Task: estimate the GGA-PBEsol result for Ti2WMoCo8 [P3m1].
Answer: atomic volume 11.7 Å³/atom

Task: estimate the PET-OMAD-S (machine-learned potential) result for Ti₂InN MAX phase.
Answer: atomic volume 14.0 Å³/atom

Task: estimate the r²SCAN result for Mg₂IrCuO₆ [#146].
Answer: a-axis length 5.088 Å, lattice constant c 13.59 Å, mass density 6.543 g cm⁻³ and mean nearest-neighbour (NN) spacing 1.964 Å

Task: estimate the r²SCAN result for Cu2HgSiS2TeSe [P1] (-4.5% biaxial strain in the (001) plane).
Answer: harmonic average of the effective mass of holes over crystal directions 0.620 mₑ, energy relative to the unstrained structure 22.28 meV per atom and average in-plane stress (σxx + σyy)/2 (tensile > 0) -3.665 GPa

Task: estimate the DFT-LDA result for gamma-SeO2 [Pmc21] (-2% biaxial strain in the (001) plane).
Answer: calculated energy gap 3.49 eV

Q: What does r2SCAN+D3(BJ) give for Ag₃BiGa₂Se₆ [#82]?
A: The calculated energy gap is 1.34 eV.

Task: estimate the GGA-PBEsol result for SrMnP [P4/nmm] (at 3 GPa).
Answer: magnetic moment 0.51 μB/atom

Q: What does r2SCAN+rVV10 give for MoW₂Se₄Te₂ [#156]?
A: The formation energy is -0.47 eV atom⁻¹.

Task: estimate the HSE06+D3 result for Te2I [C2/m].
Answer: calculated direct gap Eg,dir 1.352 eV

Task: estimate the PET-OMat-S+D3(BJ) (machine-learned potential) result for C₆H₁₄O₅ [#5] (external pressure of 3 GPa) (remark: without LO-TO splitting).
Answer: highest Γ-point phonon frequency 3112 cm-1

Q: What does GGA-PBEsol give for CrAlF₆ [#123] (parallel spin alignment)?
A: The atomic volume is 12.7 Å³/atom.

Task: estimate the r²SCAN result for Ca₂MoAgO₆ [#12].
Answer: mass density 4.845 g cm⁻³, mean nearest-neighbour (NN) spacing 2.008 Å, a-axis length 10.06 Å, unit cell dimension b 5.464 Å, lattice constant c 5.384 Å and β (conventional cell) 118.3 °